Simulation summary

Crystal, Space group, Theory, Result
rubidium bismuth oxide RbBiO3, #148, r2SCAN, electron mass (in the ab plane) 0.42 m_e; electron mass (along c) 0.85 m_e
cesium potassium bismuth bromide CsK2Bi2Br9, #150, r²SCAN+rVV10, electron mass (in the ab plane) 0.42 m_e; electron mass (along c) 0.48 m_e
Cs2NaAsO4, #11, r2SCAN, electron mass (at 26° from a) 0.40 m_e; electron mass (along b) 0.43 m_e; electron mass (at 9° from [101]) 0.44 m_e
CaMn(PO4)2, #147, r²SCAN+U, electron mass (in the ab plane) 13 m_e; electron mass (along c) 11 m_e
KMnBr3, Pnma, r²SCAN+U+rVV10, electron mass (along b) 0.72 m_e; electron mass (along a) 3.0 m_e
K3MnCrO8, R3m, r2SCAN, electron mass (in the ab plane) 25 m_e
sodium iron oxide NaFeO3, #148, r²SCAN+U, electron mass (in the ab plane) 2.9 m_e
CH5B9Br5Cs, #129, r²SCAN+rVV10, electron mass (in the ab plane) 0.60 m_e; electron mass (along c) 14 m_e
scandium americium oxide ScAm3O6, #148, r2SCAN, electron mass (in the ab plane) 9.9 m_e; electron mass (along c) 6.6 m_e
scandium rhenium oxide Sc6ReO12, #148, r2SCAN, electron mass (in the ab plane) 7.7 m_e; electron mass (along c) 5.8 m_e
Cs2Tb6N2Te7, #12, r²SCAN+rVV10, electron mass (along b) 0.19 m_e; electron mass (at 13° from a) 1.3 m_e; electron mass (at 13° from the normal to the ab plane) 1.6 m_e
CsPuNbO6, Imma, r2SCAN, electron mass (along b) 2.4 m_e; electron mass (along a) 7.6 m_e